DFT results

| crystal | space group | theory | remark | E_f [eV per atom] |
|---|---|---|---|---|
| ScZr2Al6 | P6/mmm, #191 | HSE06 | doubtful: it includes the strain energy of another functional's geometry | -0.51 |